formula  symmetry  case  method  remark  typical distance from O to the nearest O [Å]  typical distance from O to the nearest Ti [Å]  typical distance from O to the nearest Si [Å]  typical distance from Ti to the nearest Ti [Å]  typical distance from Ti to the nearest Si [Å]  typical distance from Si to the nearest Si [Å]
TiSi₂  Cmcm  randomly placed interstitial O atoms, concentration of 12.1 per 100 host sites  PBEsol  a cell changed shape, which a film might not allow  3.30  2.05  1.69  3.30  2.51  2.51